DFT results

CsLiWO₄ (P6₃) was studied in HSE, where its magnetization M equals 0.00 Bohr magnetons per atom.
Within r²SCAN, BaAu (Cmcm) is found to have a mass density of 8.23 g/cm^3, a decomposition energy (negative if stable) of -28 meV per atom, an atomization energy per atom of 3.52 eV/atom and an electronic DOS g(EF) of 0.74 per eV per atom.